nickel monoaluminide (Pm-3m), vacancy-assisted Sn migration, starting from Sn_Ni + V_Ni, lowest-energy pair with Sn moved to the Al site by PBEsol on r2SCAN geometries (remark: the same calculation in r2SCAN missed its lab check; an upper bound) => extrinsic diffusion activation energy (fixed vacancy concentration) 1.92 eV
trimolybdenum silicide (Pm-3n), vacancy-assisted Be migration, substituting for Mo, as a complex with a vacant Mo site by RPBE on r2SCAN geometries (remark: the same calculation in r2SCAN missed its lab check; an upper bound) => extrinsic diffusion activation energy (fixed vacancy concentration) 1.27 eV
Mo2C (Pbcn), Ta migration by the vacancy mechanism, on Mo's site, paired with a vacancy of Mo, axes a < c < b by DFT-r2SCAN (remark: this method missed its lab check) => extrinsic diffusion activation energy (fixed vacancy concentration) 2.56 eV
niobium carbide (Fm-3m), vacancy-assisted Bi migration, substituting for C, as a complex with a vacant C site by RPBE on r2SCAN geometries (remark: the same calculation in r2SCAN missed its lab check; the ideal crystal is unstable in this method) => extrinsic diffusion activation energy (fixed vacancy concentration) 3.12 eV
RuTi (Pm-3m), Ca migration by the vacancy mechanism, on Ti's site, paired with a vacancy of Ti by DFT-r2SCAN (remark: this method missed its lab check; may not be converged with the cell's size; an upper bound) => extrinsic diffusion activation energy (fixed vacancy concentration) 2.58 eV
ScAl (Pm-3m), Cr migration by the vacancy mechanism, on Al's site, paired with a vacancy of Al by DFT-r2SCAN (remark: this method missed its lab check; the whole cell distorts, so it may depend on the cell's size; an upper bound) => extrinsic diffusion activation energy (fixed vacancy concentration) 2.84 eV
iridium monosilicide (Pnma), vacancy-assisted Pd migration, replacing silicon, paired with a silicon vacancy, b the shortest and c the longest axis by RPBE on r2SCAN geometries (remark: the same calculation in r2SCAN missed its lab check; an upper bound) => extrinsic diffusion activation energy (fixed vacancy concentration) 0.27 eV
rhodium aluminide (Pm-3m), vacancy-assisted Os migration, starting from Os_Al + V_Al, lowest-energy pair with Os moved to the Rh site by DFT-r2SCAN (remark: this method missed its lab check; an upper bound) => extrinsic diffusion activation energy (fixed vacancy concentration) 1.92 eV
niobium nitride (P-6m2), vacancy-assisted Sn migration, substituting for Nb, as a complex with a vacant Nb site by RPBE on r2SCAN geometries (remark: the same calculation in r2SCAN missed its lab check) => extrinsic diffusion activation energy (fixed vacancy concentration) 2.70 eV
TiC (Fm-3m), Os migration by the vacancy mechanism, on Ti's site, paired with a vacancy of Ti by DFT-r2SCAN (remark: this method missed its lab check; a lower path may be missing) => extrinsic diffusion activation energy (fixed vacancy concentration) 5.68 eV
ZrC (Fm-3m), Cd migration by the vacancy mechanism, on Zr's site, paired with a vacancy of Zr by DFT-r2SCAN (remark: this method missed its lab check; an upper bound; a lower path may be missing) => extrinsic diffusion activation energy (fixed vacancy concentration) 1.97 eV
RhSi (Pnma), Re migration by the vacancy mechanism, on Rh's site, paired with a vacancy of Rh, axes b < a < c by PBEsol on r2SCAN geometries (remark: the same calculation in r2SCAN missed its lab check) => extrinsic diffusion activation energy (fixed vacancy concentration) 2.77 eV